DFT results

PET-OMat-S (machine-learned potential) gives an isolated sheet of Sn3Ge2S7Se3 an alloy formation energy referenced to the corresponding Sn5S7Se3 and Ge5S7Se3 sheets of 19.69 meV per atom.